DFT results

We ran DFT-r2SCAN on CuAu2Zn (I4/mmm, No. 139) and found that its real part of the dielectric function at 633 nm is -15 and its dielectric loss factor ε″ at 633 nm wavelength is 1.9. We ran DFT-r2SCAN on NiAu (P4/nmm, No. 129) and found that its real part of the dielectric function at 633 nm is -15 and its dielectric loss factor ε″ at 633 nm wavelength is 15.